Calculated properties

- TaVO4 (P21/c): r2SCAN+rVV10 formation energy -3.0 eV/atom
- LiV2F7 (C2221): r2SCAN+rVV10 (remark: the magnetic order is undecided) largest atomic moment 1.58 μB, magnetisation 0.43 T, lead of parallel spins over the best other order 0.0 meV per magnetic atom